Computed values

Crystal & System & Method & Remark & Lowest activation energy for one-step transfer of H from metal to oxygen forming OH, charge -1 [eV] \\
\hline
amorphous indium gallium zinc oxide (In:Ga:Zn = 1:4:1 in atomic ratio) with interstitial hydrogen & averaged over 4 sites surrounded by 2 Ga & hybrid DFT (HSE06) & a learned potential made the glass; not checked against measurements; in r2SCAN it would probably ionise first at some sites; a larger cell would probably lower r2SCAN's barrier at some sites & 1.25 \\